DFT results

crystal	symmetry	case	method	result
RhGe	Pnma	(001) surface, 12.9 Å film	r2SCAN+SOC	electronic DOS in a window of about ±0.2 eV centered on the Fermi energy 0.424 states/eV per atom
LiNbO<sub>2</sub>	P6<sub>3</sub>/mmc	-	HSE06@PBE	calculated energy band gap 2.38 eV
C<sub>2</sub>Ca	I4/mmm	(0 0 1) facet, 15.8 Å slab	HSE	valence band maximum below the vacuum level 7.03 eV
ordered AlP<sub>0.75</sub>As<sub>0.25</sub>	I-42m	at a (001) biaxial strain of -0.5%	HSE06@PBE	calculated largest spacing between adjacent energy levels near the Fermi level 2.119 eV; calculated energy of the lowest unoccupied state relative to the highest occupied state 2.119 eV
ordered NiGe<sub>0.5</sub>Si<sub>0.5</sub>	Pmc2<sub>1</sub>	(0 1 0) facet, 17.2 Å slab	DFT-LDA	electronic DOS in a window of about ±0.2 eV centered on the Fermi energy 0.441 states/eV per atom
Sb<sub>2</sub>SeTe<sub>2</sub>	R3m	-	PBE+D3(BJ)	formation enthalpy -0.16 eV per atom
N<sub>2</sub>NbV	P3m1	-	PET-MAD-S 1.6 (machine-learned potential)	c<sub>44</sub> 26.32 GPa
ordered Ga<sub>0.75</sub>Al<sub>0.25</sub>P<sub>0.25</sub>As<sub>0.75</sub>	Amm2	-	GGA-PBE	calculated largest spacing between adjacent energy levels near the Fermi level 0.687 eV; calculated energy of the lowest unoccupied state relative to the highest occupied state 0.687 eV